First-principles data

rev-vdW-DF2 + harmonic transition-state theory gives nitrogen outdiffusion at the molybdenum (111) surface (N_sub → N_ads between lowest-energy sites, starting depth ≤ 2.15 Å, weakest-bound of 5 adatoms per cell (9.7 nm⁻²), the rest coadsorbed) (remark: not checked against measurements; the layer reconstructs the surface, and other reconstructions may be lower; metastable, as a structure with one of the layer's atoms under the surface lies lower; a whole plane shifted sideways, so it may depend on the slab's size; rough, as the saddle is mainly a motion of other atoms; the saddle leads to a state with another adatom moved) a log₁₀(k/s⁻¹) at 200 °C of -0.2, a log₁₀(k/s⁻¹) at 300 °C of 2.1 and a log₁₀(k/s⁻¹) at 400 °C of 3.7.
RPBE + harmonic transition-state theory on rescaled rev-vdW-DF2 geometries and vibrations predicts that oxygen outdiffusion at the ruthenium (101̄1) surface (initial state: most stable site 2.15–4.3 Å deep, final state: most stable subsurface site down to 2.15 Å, moving atom: the most weakly adsorbed of 7 O per cell (10.6 nm⁻²), others remain adsorbed) (remark: not checked against measurements) has a log₁₀(k/s⁻¹) at 200 °C of -1.9, a log₁₀(k/s⁻¹) at 300 °C of 0.7 and a log₁₀(k/s⁻¹) at 400 °C of 2.6.
rev-vdW-DF2 + harmonic transition-state theory gives inward diffusion of N on ferromagnetic Co (0001) (10.5 N/nm² (5/cell), weakest-bound adatom, surface → subsurface (≤ 2.15 Å deep), most stable site of each, rest on the surface) (remark: not checked against measurements; a lower route may have been missed) a log₁₀(k/s⁻¹) at 200 °C of 3.8, a log₁₀(k/s⁻¹) at 300 °C of 5.4 and a log₁₀(k/s⁻¹) at 400 °C of 6.5.
transition-state theory on r2SCAN+rVV10 gives the reaction Si-O + CH3OH → Si-OCH3 + H-O of one molecule with one Si-O bond in amorphous Si₄₀O₄₀N₁₈C₁₀H₁₄ cell representing SiOCN with 11 at.% H (at a typical Si–O–Si linkage of 120°, breaking bond 1.64 Å, target Si bonded to 2 O and 2 C, leaving O to 2 Si) (remark: not checked against measurements; the glass is a bond-switching model; other bonds change too; may be several orders of magnitude too high; the attacked bond doesn't fully break; no tunnelling or back reaction) a log10 of the reaction rate constant k in s⁻¹ at 25 °C, starting from the molecular precursor state beside the bond of -35.5 and a log10 of the number of reactions per bond per second at 25 °C when equilibrated with the gas at 1 bar of -35.5.
rev-vdW-DF2 + harmonic transition-state theory gives migration of the F atom from a deeper site toward the Si-terminated (021) surface of ZrSi₂ (axes c < a < b, the most weakly bound atom of an adsorbed layer of 9.8 F atoms/nm² (6 per cell), with the others left on the surface, from its most stable site up to 2.58 Å deep to that on the surface) (remark: not checked against measurements; metastable, as a structure with a displaced host atom lies lower; a whole plane shifted sideways, so it may depend on the slab's size; a lower minimum on the inner side makes the barrier from there higher; the saddle leads to a state with another adatom moved) a log₁₀(k/s⁻¹) at 200 °C of -1.5, a log₁₀(k/s⁻¹) at 300 °C of 1.0 and a log₁₀(k/s⁻¹) at 400 °C of 2.8.
rev-vdW-DF2 + harmonic transition-state theory predicts that diffusion of N toward the bulk at the Ni/Si-terminated NiSi(010) surface (b < a < c, 1.7 × 10¹⁴ cm⁻² N, initial state the most stable surface site, final state the most stable site up to 2.15 Å deep) (remark: not checked against measurements; a whole plane shifted sideways, so it may depend on the slab's size) has a log₁₀(k/s⁻¹) at 200 °C of -10.5, a log₁₀(k/s⁻¹) at 300 °C of -6.4 and a log₁₀(k/s⁻¹) at 400 °C of -3.5.
transition-state theory on r2SCAN+rVV10 gives the reaction Ge-Ge + H2S → Ge-SH + H-Ge of one molecule with one Ge-Ge bond in GeSe with an amorphous structure (one site selected for a low-lying transition state, d(Ge–Ge) = 2.59 Å, attacked Ge with 3 Se and 1 Ge neighbors, leaving Ge with 2 Se and 2 Ge, ∠ at the latter = 95°, 100° and 168° from this bond) (remark: not checked against measurements; a learned potential made the glass; other bonds change too; may be several orders of magnitude too high; a higher saddle may lie on the way; no tunnelling or back reaction) a log10 of the reaction rate constant k in s⁻¹ at 25 °C, starting from the molecular precursor state beside the bond of -3.8 and a log10 of the number of reactions per bond per second at 25 °C when equilibrated with the gas at 1 bar of -14.3.
transition-state theory on r2SCAN+rVV10 predicts that the reaction Hf-O + CH3OH → Hf-OCH3 + H-O of one molecule with one Hf-O bond in amorphous HfSiO4 (at one 2 Å bond picked for a low transition state, with the attacked Hf bonded to 6 O, and the leaving O to 1 Si and 1 Hf at an angle of 164° to the bond) (remark: not checked against measurements; a learned potential made the glass; other bonds change too; may be several orders of magnitude too high; the search is unsure in glasses with a metal; includes the molecule's move from another atom, where it may react more easily; no tunnelling or back reaction) has a log10 of the reaction rate constant k in s⁻¹ at 25 °C, starting from the molecular precursor state beside the bond of 8.9.